DFT results

formula & space group & theory & energy above hull [meV/atom] & cohesive energy [eV/atom] & density [g/cm³] \\
\hline
tetragonal AgGeInO$_{4}$ & I-4 & r2SCAN meta-GGA & 124 & 4.30 & 5.20 \\